Calculated properties

Q: What does spin-polarized r²SCAN+rVV10 on geometries relaxed without spin give for the TaN/o-Hf0.5Zr0.5O2/TaN stack in short circuit ((001)-oriented Pca2_1 film, Ta-terminated (111) electrodes) (8 cation planes thick, ordered alloy, rock-salt TaN strained to fit the film, abrupt single-domain model, polarization counted from cubic fluorite, with 1/2 O removed for each outermost cation at its top interface, at the top electrode) (remark: the same calculation in r2SCAN+rVV10 missed its lab check; an electrode reconstructed; includes any change in the interface's bonding)?
A: The electron barrier change ΔΦ_n upon polarization switching (away from the electrode minus toward it) is 0.72 eV.

Task: estimate the PBEsol on r²SCAN+rVV10 geometries result for a shorted capacitor of polar (Pca21) Hf0.5Zr0.5O2 (001) between Ti-ended TiN(111) electrodes (8 cation planes thick, ordered alloy, rock-salt TiN strained to fit the film, abrupt single-domain model, polarization counted from cubic fluorite, with 1/2 F added for each outermost cation at its top interface, at the bottom electrode) (remark: the same calculation in r2SCAN+rVV10 missed its lab check; sensitive to spin; includes any change in the interface's bonding).
Answer: electron barrier change ΔΦ_n upon polarization switching (away from the electrode minus toward it) 0.44 eV